Formula & Space group & System & Theory & Remark & Result \\
\hline
product complex (PC) for the ligand exchange NiCl$_{2}$(g) + Ga(CH$_{3}$)$_{3}$(g) → Ni(CH$_{3}$)Cl(g) + Ga(CH$_{3}$)$_{2}$Cl(g) & - & S = 1 & ωB97M-V//ωB97X-D3(BJ) & not checked against measurements & enthalpy at 298 K relative to the separated reactants -128.5 kJ/mol \\
a-Ga-Zn-O (cation ratio Ga:Zn = 5:1) & - & O atom (bonded to 2 Ga and 1 Zn; 2.35 Å from the defect) at interstitial H (charge -1; as H on metal; nearest metals Ga at 1.6 Å, Ga at 2.6 Å, Ga at 2.7 Å, Ga at 2.8 Å and Zn at 2.9 Å) & LAK on r²SCAN geometries & such values missed their lab check; a learned potential made the glass; usually not the lowest form at this charge & quadrupole coupling C_Q of ¹⁷O 4.75 MHz \\
TiN(001)/a-SiO$_{2}$/TiN(001) MIM structure with 1.7 added oxygen atoms per nm² & - & O atom (bonded to 2 Si at 1.64 to 1.76 Å and 1 Ti at 2.17 Å; 3.0 Å from the defect's centre; 2.1 Å into the amorphous SiO2 from the electrode's outer plane) at H on O's site (2.0 Å into the amorphous SiO2 from the electrode's outer plane) in a stack & r2SCAN & one small model of the interface & Bader charge of O (ground state) -1.67 e; gain of electrons on the atom with a core hole (in the bands within about 1 eV of the Fermi level) 0.00 \\
tantalum mononitride & P-62m, hexagonal & one C atom captured by the N monovacancy & RPBE on rescaled r²SCAN geometries & not checked against measurements; the lowest interstitial has a host atom off its site, which may take a high barrier to reach; in the undisturbed crystal it would dissolve less, bind to vacancies much more strongly and perhaps move faster & log10 of the vacancies per host atom needed to trap half of the C (100 °C) -53.9; log10 of the vacancies per host atom needed to trap half of the C (400 °C) -29.6; log10 of the vacancies per host atom needed to trap half of the C (800 °C) -18.3 \\
C adatom dangling bond above a second-layer C, backed by three Si, near the SiO$_{2}$/4H-SiC interface on the polar faces & - & 0.5 Å into the amorphous SiO2 from interface 1, the Si face, (0001), of 4H-SiC against SiO2, total charge 0, reaction: among the atoms of C• + H2O, a step that breaks Si-C and O-H and forms C-H & r²SCAN + transition-state theory with a kT/h prefactor & one path at one site in one model; a more direct path may be much lower; not checked against measurements & log10 of the zero-point-corrected reverse rate per second (at 125 °C) -29.3; log10 of the zero-point-corrected reverse rate per second (at 400 °C) -11.8 \\
reaction Al(acac)* → Al* + acac* on Al-terminated NiAl(100) & - & acac: acetylacetonate & harmonic transition-state theory on rev-vdW-DF2 & this method missed its lab check on barriers; DFT didn't follow the whole path & log10 of the forward rate constant in s⁻¹ (200 °C) 8.9; log10 of the forward rate constant in s⁻¹ (300 °C) 9.6; log10 of the forward rate constant in s⁻¹ (400 °C) 10.1; log10 of the backward rate constant in s⁻¹ (300 °C, per site at unit coverages) 4.2 \\
a free-standing (101) film of 12 cation layers cut from polar orthorhombic (Pca21) Hf0.5Zr0.5O2 & - & polar axis c, Hf and Zr in alternate planes, with 3 H2O taken up on each face and 1 × (H⁺ taken off on the positive face and H⁺ added on the negative face) per 37 Å² cell & r²SCAN+rVV10 & not checked against measurements; the bare film is only metastable; some molecules are loosely bound and turn easily; sensitive to the arrangement of H & change in ionisation energy from the bare film (from the bulk band edge, mean of both faces) -0.96 eV \\
bare RuAl(110) surface & - & ordered monolayer of the amine C12H27N (R-NH2 → RNH2*, R = dodecyl), surface density 3.19 molecules per nm², 2 in each cell & BEEF-vdW on rev-vdW-DF2 geometries & this kind of calculation missed its lab check; r2SCAN+rVV10's magnetism here may be an artefact; such changes were mostly too negative & change in work function on coating -2.27 eV \\